Simulation summary

PET-OMat-S (machine-learned potential) run on CaMgSb (space group I4/mmm), (1 0 0) surface plane, 6.6 Å film finished: surface energy = 0.74 J/m2
r²SCAN run on MgAuSb (space group F-43m), (110) surface, 11.4 Å film finished: surface energy = 0.69 J/m2
HSE run on Rh4PdAl5 (space group P4/mmm), (1 1 0) surface plane, 4.2 Å film (remark: doubtful: it includes the strain energy of another functional's geometry) finished: surface energy = 2.03 J/m2
HSE run on Ca4PdIn (space group C2/c), (0 1 0) surface plane, 13.8 Å film (remark: doubtful: it includes the strain energy of another functional's geometry) finished: surface energy = 0.51 J/m2
vdW-DF-cx run on Co2ZnSi (space group Fm-3m), (110) surface, 7.9 Å film finished: surface energy = 2.27 J/m2
DFT-LDA run on BaCu4P2 (space group R-3m), (10-11) surface, 6.9 Å film (remark: doubtful: it includes the strain energy of another functional's geometry) finished: surface energy = 0.98 J/m2
r²SCAN+rVV10 run on Pb2RuBiO6 (space group P21/c), (0 0 1) surface plane, 4.2 Å film (remark: not the ground state; doubtful: it includes the strain energy of another functional's geometry) finished: surface energy = 1.00 J/m2
HISS run on FeCo3 (space group R-3m), (11-20) surface plane, 6.2 Å film (remark: doubtful: it includes the strain energy of another functional's geometry) finished: surface energy = 1.94 J/m2
PET-OMat-S (machine-learned potential) run on TaSi (space group P213), (001) surface, 10.0 Å film finished: surface energy = 2.12 J/m2
mBEEF run on LaIrGe (space group P63/mmc), (11-20) surface plane, 8.5 Å film (remark: doubtful: it includes the strain energy of another functional's geometry) finished: surface energy = 1.21 J/m2
vdW-DF-cx run on HfPtZn (space group Cmcm), (100) surface, 4.3 Å film (remark: doubtful: it includes the strain energy of another functional's geometry) finished: surface energy = 2.35 J/m2
HSE run on Hf2Zr3C2N3 (space group I4/mmm), (1 1 0) surface plane, 4.6 Å film (remark: doubtful: it includes the strain energy of another functional's geometry) finished: surface energy = 1.79 J/m2